DFT results

Q: What does MS0 give for Ni3In2Sn3 in R-3m (remark: doubtful: it includes the strain energy of another functional's geometry)?
A: The enthalpy of formation is 0.25 eV/atom.

Q: What does DFT (PBEsol) give for Fe2Pd7 in Fmmm (spins ferromagnetic)?
A: The calculated electronic band gap is 0.00 eV.